DFT results

At the r2SCAN level, Ru2Rh (Cmcm) shows a ρ of 12.45 g/cm^3, an E_compound − E_competing phases of -3 meV/atom, a cohesion energy of 6.02 eV atom⁻¹ and an electronic density of states at the Fermi level N(EF) of 0.78 per eV per atom.
At the r2SCAN level, ZnAlAsS(11-20) surface (R3m) shows a surface formation energy of 0.66 J/m².